First-principles data

r2SCAN+SOC gives a Mo-on-vanadium substitution in V1 W1 (space group Pm-3m) (1-in-16 replacement) a substitution energy E_sub of -0.12 eV.
r2SCAN meta-GGA gives a W-on-vanadium substitution in Ir3 V1 Y2 (space group R-3m) (1-in-4 replacement) a substitution energy E_sub of 0.66 eV.
rMS-RPBEl gives a Se-on-Sn substitution in velikite (Cu2HgSnS4) (1-in-5 replacement) (remark: doubtful: it includes the strain energy of another functional's geometry) a substitution energy E_sub of 2.62 eV.
r2SCAN+D3(BJ) gives a Ti-on-Ca substitution in Ca2 In3 Rh1 (space group R-3m) (1-in-8 replacement) a substitution energy E_sub of 1.66 eV.